- self-trapped holes (a peroxide at charge +2) in amorphous InGaZnO4 of low density (5.53 g/cm³), on atoms within a few Å of an O site at the top of the valence band, originally bonded to Ga at 1.95 Å, Zn at 1.97 Å, Zn at 2.04 Å, Zn at 2.08 Å: HISS (remark: a learned potential made the glass; not checked against measurements, and a related check on crystals missed; a single hole may be bound too weakly; one site in one model; includes a lasting rearrangement of the glass; a lower form of another sort isn't counted) (+2/+1) level's depth below the conduction band minimum 0.78 eV, (+1/0) level's depth below the conduction band minimum 2.73 eV, (+2/+1) level relative to the valence band maximum 2.49 eV, (+1/0) level relative to the valence band maximum 0.54 eV
- first reaction intermediate in the H₃O⁺-assisted hydrolytic scission of the Ge–O linkage of Ge(OH)₃–OGe(OH)₃ (modelling GeO₂) in water, 4 further explicit waters, etchant at 1 mol/L, associative path; at this point: adduct: ωB97M-V/SMD//B3LYP-D4 Ge–O(leaving group) Wiberg bond index 0.71, IAO-derived charge of the germanium center 1.75 e, IAO charge on the leaving O -0.94 e
- amorphous Ga-Zn oxide (Ga:Zn = 1:2), O atom (bonded to 2 Ga and 1 Zn; 3.06 Å from the defect) at an O vacancy (charge 0; the missing O was bonded to 1 Ga and 3 Zn; nearest metals Zn at 1.5 Å, Ga at 1.7 Å, Zn at 2.2 Å, Zn at 2.2 Å and Zn at 3.3 Å): LAK on r2SCAN geometries (remark: such values missed their lab check; a learned potential made the glass) ¹⁷O quadrupole coupling constant (C_Q) 3.60 MHz
- bixbyite indium oxide in Ia-3, Ni in an interstitial position (Niᵢ), charge +4, no free-carrier scattering: PBEsol (partly with r2SCAN force constants) + T-matrix and Boltzmann transport (remark: the same calculation in r2SCAN missed its lab check on dopants that give free carriers; the defect's scattering is probably a little low) lattice thermal conductivity κ_L (300 K, 1e17 defects/cm³) 12.8 W/m-K, lattice thermal conductivity at room temperature for a defect concentration of 1 × 10¹⁸ cm⁻³ 12.6 W/m-K, phonon contribution to the thermal conductivity at room temperature with 1 × 10¹⁹ defects per cm³ 11.4 W/m-K, k_ph (300 K, defect conc. 1e20 cm⁻³) 7.33 W/m-K
- unfunctionalized TiN(100), ordered monolayer of the alcohol C8H18O (R-OH → RO* + ½ H2, R = octyl), 3.2 molecules per nm², 2 per cell: BEEF-vdW on rev-vdW-DF2 geometries (remark: this kind of calculation missed its lab check; such changes were mostly too negative) work function shift ΔΦ on coating 0.44 eV
- cobalt monosilicide in P2₁3, C atoms randomly occupying interstitial sites, 12.0 per 100 lattice sites, begun with parallel moments, atoms at rest, averaged over directions, two spin channels in parallel: LDA + Kubo-Greenwood on PBEsol geometries (remark: not checked against measurements; spin mixing could raise it; unreliable and perhaps mostly an artifact, as the method gives even the perfect crystal a sizable resistivity; the host has few or slow carriers, so it may be off severalfold; the interstitials may not be on their most stable site; another site could change it twofold or more; the lattice partly rebuilt itself on relaxing; a cell changed shape, which a film might not allow; not fully relaxed) residual electrical resistivity 312 μΩ cm, specific residual resistivity of the defects ρ_0/c 26 μΩ cm per % of sites
- gas-phase dissociation AlMe2(NC4H8) → AlMe(NC4H8) + CH3, ligand: pyrrolidino: PBE0-D3(BJ)//ωB97X-D3(BJ) (remark: not checked against measurements) dissociation energy at 0 K 3.42 eV
- initially clean Au(111) after adsorption of 3.4 O atoms per nm², reaction H2O(g) → O(surface) + H2(g), 0.87 nm² cell: rev-vdW-DF2//r2SCAN+rVV10 (remark: r2SCAN+rVV10 missed its lab check; a rebuilt layer, which a real surface needn't reach) mean differential reaction energy over the range from zero to this coverage 2.31 eV
- the product complex of the gas-phase ligand exchange Sb(N(CH3)2)3 + Si2H6 → SbH(N(CH3)2)2 + CH3N(CH3)SiH2SiH3, singlet: ωB97X-D3(BJ) S − ΣS(free reactants) at 298 K, 1 bar -173.4 J/(mol K), Hirshfeld group charge Q of the atoms originating from the first reactant 0.03 e
- Pb at the Σ9 (114)[1-10] symmetric tilt grain boundary in bcc Mo, one solute atom per 0.84 nm²: r2SCAN meta-GGA (remark: only its sign was checked against measurements) Rice-Wang strengthening energy per solute atom (positive = strengthening, negative = embrittling), solute in its most stable site on either fracture surface -2.29 eV, segregation-induced change in ideal work of fracture per unit area, solute at its most stable site on either fracture surface -0.44 J/m^2
- gallium zinc oxide (amorphous, 2 Ga per 1 Zn), Zn atom (bonded to 4 O; 3.86 Å from the defect) at interstitial H (charge -1; as H on metal; nearest metals Zn at 1.7 Å, Zn at 1.7 Å, Ga at 2.5 Å, Ga at 3.1 Å and Ga at 3.3 Å): r2SCAN meta-GGA (remark: not checked against measurements; a learned potential made the glass; usually not the lowest form at this charge; includes a lasting rearrangement of the glass; without the cell's charged background, about 0.2 eV higher per unit of positive charge; with the core hole its sign may differ) Zn 1s BE shift (initial state only) vs. mean Zn BE of the defect-free film -0.24 eV, initial-state zinc 1s core-electron binding energy minus that of the same atom without the defect -0.06 eV
- Mo substituting for Al near the interface of amorphous Al₂O₃ on single-layer MoS₂, 2.3 Å into the amorphous Al2O3 from interface 1, at a site bonded to 4 O: HSE06+D3(BJ) (remark: one site in one model; one charge is only metastable; this method missed its lab check) trap energy above the valence band of 1L MoS₂, +1/0 transition 2.50 eV, E_CBM(monolayer MoS₂) − ε(+1/0) -0.38 eV, defect level (+1/0) above E_V of a-Al₂O₃ 3.14 eV, E_c − E(+1/0), amorphous Al₂O₃ 2.30 eV
- MgZnO2 (Pmc21) with Nb on 6.25% of the Zn sites (1.3×10²¹ cm⁻³), ordered alloy, periodic array of neutral dopants, at the undoped r2SCAN lattice: r2SCAN meta-GGA (remark: not checked against measurements) mean linear strain ε_lin if the fixed-cell constraint were released 0.407 %, ε_a, dopant-induced strain along a with the cell relaxed 0.727 %, relaxed-cell strain along b 0.906 %, strain along the c axis if the cell were allowed to relax -0.412 %, (Δa/a)/N_dopant 3.08 Å3, computed band gap change due to dopant-induced lattice strain alone -0.025 eV
- an O vacancy near the interface of SiO2 on the polar faces of 4H-SiC, 3.1 Å into the amorphous SiO2 from interface 1, the Si face, (0001), of 4H-SiC against SiO2, total charge 0, reaction: Si-Si + NH3 → Si-NH2 + H-Si: HISS (remark: one path at one site in one model; the bonds that change differ from those named; an end point may not be fully relaxed; the reactants have a lower arrangement; not checked against measurements) relative energy of the initial state (zero: separated neutral site and NH₃ gas molecule) 0.83 eV
- clean monoclinic HfO₂(-111) slab, surface Hf atom (bonded to 6 O, and to Cl of the adsorbate; 1.4 Å below the adsorbate-free surface's top heavy atom; one of 4 alike) beside reacted WCl6 (split into Cl5W (on Hf and O) and Cl (on Hf)), coverage 0.76 per nm²: HSE06 ΔSCF on r2SCAN+rVV10 geometries (remark: its lab check passed, but had no case like this; its calibration, in a metal, may not carry over; other products may be lower; less sure for a transition metal in a compound) binding energy E_b of the hafnium 4f7/2 level with respect to the vacuum level of the surface without adsorbates (calibrated to one measured line) 21.52 eV
- an As vacancy near the interface of HfO2 on GaAs(110), 0.9 Å into the GaAs from interface 1, the upper (110) face of GaAs against HfO2, at a site bonded to 3 Ga + 1 Hf, Fermi level at the VBM of GaAs, against grey As: HISS (remark: one site in one model; not checked against measurements) formation energy of the defect with charge q = +3 1.77 eV, formation energy of the defect with charge q = +2 2.23 eV
- second transition state in the aqueous cleavage of the Si-F bond of Si(OH)3-F by OH⁻, 4 further explicit waters, etchant at 1 mol/L, associative path; at this point: Si-F breaks: ωB97M-V/SMD//B3LYP-D4 Si–F(leaving group) Wiberg bond index 0.25, IAO-derived charge of the silicon center 1.90 e, IAO charge on the leaving F -0.65 e
- Zn_Zr substitutional defect in amorphous Ru₅₀Zr₅₀, mean over sites: PBEsol on r2SCAN geometries (remark: the same calculation in r2SCAN missed its lab check; a learned potential made the glass; only 1 site gave a value; sites were chosen for an easy hop of the host's atom) activation energy of the vacancy hop relative to that of Zr itself (difference in barriers minus vacancy binding) 0.01 eV
- individual Pb atom on the (100) surface of Pt: transition-state theory on PBEsol with r2SCAN+rVV10's prefactor (remark: the same calculation in r2SCAN+rVV10 missed its lab check on barriers) adatom hop rate per path along the easy diffusion direction at 25 °C 14 s⁻¹, adatom hop rate per path along the easy diffusion direction at 100 °C 2300 s⁻¹, adatom hop rate per path along the easy diffusion direction at 250 °C 760000 s⁻¹, adatom hop rate per path along the easy diffusion direction at 400 °C 1.9e+07 s⁻¹
- cubic BN (F-43m) with a 1.56% Si fraction on the N sublattice (1.3×10²¹ cm⁻³), periodic array of neutral dopants, at the undoped r2SCAN lattice, site symmetry 3m, no spin-orbit coupling: r2SCAN meta-GGA (remark: not checked against measurements; another form is close in energy, and other methods may prefer it; other states lie between the host-like edges) computed occupied–unoccupied gap of the doped cell on the sampled k-grid 0.510 eV
- a-SiO₂ surface at a coverage of 4.1 OH/nm², band of the rock of CH3 bonded to C (mixed with the N-C stretch of CH2 bonded to C and N; C-C stretch of CH3 bonded to C; the 2nd highest in wavenumber of 3 such; one mode per cell) at the reacting site before the step O-H* + O-Hf(NEtMe)3* → (O)2Hf(NEtMe)2* + HNEtMe (earlier: Hf(NEtMe)4 binds at O-H and loses NEtMe as HNEtMe), 1.5 nm² cell: DFT (PBEsol) (remark: not checked against measurements; one small patch, and a learned potential made the glass) integrated IR absorption intensity per cell, polarised along the surface normal 4.0 km/mol
- the gas-phase dissociative ionization e⁻ + W(CO)4(NMe3) → W(CO)3(NMe3)⁺ + CO + 2 e⁻: B2GP-PLYP-D3(BJ)//ωB97X-D3(BJ) (remark: not checked against measurements) thermodynamic energy threshold E_thr at 0 K 8.88 eV
- pristine (0001) facet of β-phase Si₃N₄, C atom (bonded to 3 H and C; C-C 1.52 Å) of intact adsorbed GaEt3, coverage 0.67 per nm²: HSE06 ΔSCF on r2SCAN+rVV10 geometries (remark: its lab check passed, but had no case like this; the surface is metastable, as it has a lower form; partly dissociated, with a bond stretched by over 18%; at best metastable, as a reacted form is lower) binding energy E_b of the carbon 1s level with respect to the vacuum level of the surface without adsorbates (calibrated to one measured line) 290.89 eV
- c-boron nitride, C-H pair (C_N–Hᵢ), charge 0, Cs symmetry: r2SCAN meta-GGA bond length r(H–C) in the defect centre 1.070 Å, total spin moment m_spin 0 μ_B